Within r2SCAN+rVV10, C$_{5}$H$_{5}$NO$_{2}$ (space group P2$_{1}$2$_{1}$2$_{1}$) is found to have a nearest neighbours (H–O) of 1.02 Å, a nearest neighbours (H–N) of 1.03 Å, a nearest neighbours (C–H) of 1.08 Å and a nearest neighbours (C–O) of 1.28 Å.